Computed values

Q: What does vdW-DF give for As replacing P (As_P) (6-fold site) in TiCr6P4 in P-6m2 (12.5% As)?
A: The density of states within about 0.4 eV of the Fermi energy is 0.967 states/eV per atom.

Task: estimate the BLYP result for Al replacing Nb (Al_Nb) in monoclinic yttrium niobate (1 in 4).
Answer: cell spin magnetic moment 2 μB and maximum spin magnetic moment on a single atom 0.582 μB